MgAg2Sr2O2Se2 (I4/mmm, no. 139); AK13; CBM effective mass: 0.38 m0
Ag2AsOF5 (Imm2, no. 44); DFT-r2SCAN; CBM effective mass: 0.53 m0
ordered Cs2MgSn0.5Si0.5 (Amm2, no. 38); DFT-PBEsol; CBM effective mass: 0.20 m0
CdPb3SeTe3 (Amm2, no. 38); DFT-r2SCAN (remark: doubtful); CBM effective mass: 0.25 m0
B4N3P (Cm, no. 8); DFT-r2SCAN; CBM effective mass: 0.36 m0
ZnSnSe2 (Pmmn, no. 59); DFT-HSE06; CBM effective mass: 0.34 m0
CdNaP (P4/nmm, no. 129); AK13; CBM effective mass: 0.38 m0
Li2GeSiS4 (Fmm2); SOGGA; CBM effective mass: 0.35 m0
SnCdK2S4 (I-42m, no. 121); TASK; CBM effective mass: 0.80 m0
YGe2TaO8 (I-4m2); DFT-PBEsol (remark: doubtful); CBM effective mass: 1.53 m0
chalcopyrite zinc silicon nitride; GLLB-SC; CBM effective mass: 0.33 m0
orthorhombic yttrium indate; GAM; CBM effective mass: 0.39 m0
Zn4SeS3Cl4 (P1, no. 1); DFT-r2SCAN; CBM effective mass: 0.58 m0
ordered BaS0.2Se0.8 (Immm, no. 71); PBEsol+D3(BJ) (remark: doubtful); CBM effective mass: 0.40 m0
CdAg2SiSe2S2 (Pc, no. 7); DFT-PBEsol; CBM effective mass: 0.13 m0
Y2CS (P63/mmc, no. 194); DFT-HSE06; CBM effective mass: 0.27 m0